First-principles data

crystal	space group	theory	result
BaTa2Se4	Pbcm	r2SCAN meta-GGA	magnetic moment per atom 0.0 μ_B/atom
NaBa2Sr2SiS4	P-4	HSE06 hybrid DFT	calculated energy band gap 1.5 eV
rhombohedral In4ZrS8	R3m	HSE06 hybrid DFT	calculated smallest direct gap 1.96 eV
LiZnBeAlS4	Pc	r2SCAN meta-GGA	volume 18 Å³ per atom